Compound  System  Functional  Remark  Result
Cmcm InPO4(011) on Pca21 ZrO2(100)  -  r2SCAN+rVV10 with HSE06 band edges  -  barrier height for holes going from InPO₄ to ZrO₂ -0.32 eV; barrier height for electrons going from ZrO₂ to InPO₄ -1.29 eV
crystalline Mo3TaN4 on amorphous Al2O3 with 4.5 O/nm² between them  -  r2SCAN with HSE06 band edges  a learned potential made the glass; doubtful  p-type SBH 3.226 eV
AlSb(001)–Sc₃CoC₄ interface  -  DFT (r2SCAN)  -  interface energy 0.25 J m⁻²
TiSi on Si(001), with segregated Sc  -  r2SCAN with HSE06 band edges  this method failed its lab check  n-type SBH 0.37 eV; p-type SBH 0.75 eV
cubic CsCl(110)/trigonal Ge₃N₄(101̄0) stack  -  r2SCAN+rVV10  -  separation work 1.01 J m⁻²; shortest nearest-neighbour distance across the interface 2.23 Å; interface dipole barrier -1.69 eV
amorphous ErTaO4 on monolayer WS2  -  DFT (r2SCAN)  a learned potential made the glass; this method failed its lab check  ρ (insulator) 8.089 g/cm^3; insulator ε_∞ 3.866
CdZnTe₂(001)–LaPt₂ interface  -  DFT (r2SCAN)  -  interface energy -0.13 J m⁻²
arsenic substituted for germanium or silicon at the interface of Si₀.₅Ge₀.₅ grown on Si(111)  1.95 x 10^14 cm^-2  DFT (r2SCAN)  the alloy is an ordered stand-in  interfacial segregation energy (Si bulk reference) 0.01 eV; interfacial segregation energy relative to bulk Si₀.₅Ge₀.₅ -0.09 eV; partition energy in Si₀.₅Ge₀.₅ relative to Si 0.10 eV
Cr(110) on top of YPO₄(100)  -  r2SCAN+rVV10  this method failed a lab check: a work of adhesion's change between two substrates  ideal work of separation (W_sep) 1.16 J m⁻²; work of adhesion (capped at twice the metal surface energy) 1.16 J m⁻²; equilibrium wetting angle θ_eq 129 deg
cubic BaO(100)/monoclinic V₂Se₉(110) stack  -  r2SCAN+rVV10  -  separation work 0.38 J m⁻²; shortest nearest-neighbour distance across the interface 3.35 Å; interface dipole barrier -1.80 eV
TiSi₂(010) (Cmcm)/tetragonal PbClF(001) stack  -  r2SCAN+rVV10  -  shortest nearest-neighbour distance across the interface 2.61 Å; interface dipole barrier -0.83 eV
hexagonal MoSe₂(0001)/tetragonal RbN₃(112) stack  -  r2SCAN+rVV10  -  separation work 0.26 J m⁻²; shortest nearest-neighbour distance across the interface 3.26 Å; interface dipole barrier 0.33 eV